Simulation summary

[DFT (PBEsol)] KMnSbCl₆ [P312, #149], neutral hydrogen interstitial defect, 27-atom cell, chemical potentials of the pure elements: formation enthalpy = 1.13 eV